Calculated properties

[ωB97M-V//PBE0-D3(BJ)] gaseous MoHCl3(PMe3)2: broken-symmetry singlet–triplet energy difference, E(BS singlet) − E(triplet) = 23.6 kJ/mol